First-principles data

We ran DFT (r2SCAN) on ZrSc3N4 (Pm-3m) and found that its heat of formation is -2.18 eV atom⁻¹.
We ran DFT-PBE on Ba2SnTiO6 (P4/mmm) and found that its heat of formation is -2.61 eV atom⁻¹.
We ran optB88-vdW on FeCoPtNi (Pmmm) (remark: doubtful: it includes the strain energy of another functional's geometry) and found that its heat of formation is -0.12 eV atom⁻¹.
We ran DFT-PBEsol on NiAuSn8 (C222) (remark: doubtful: it includes the strain energy of another functional's geometry) and found that its heat of formation is -0.15 eV atom⁻¹.
When Ba2Mn2Sb3Bi (Immm) is calculated with PET-OMat-S (machine-learned potential), the heat of formation is -0.45 eV atom⁻¹.
We ran PBE+U on Cs2VO3F (Pnma) and found that its heat of formation is -2.56 eV atom⁻¹.
We ran PW91 on MoSSe (P3m1) (remark: doubtful: it includes the strain energy of another functional's geometry) and found that its heat of formation is -0.76 eV atom⁻¹.
We ran DFT-PBE on tantalum diarsenide (I4/mmm) and found that its heat of formation is -0.23 eV atom⁻¹.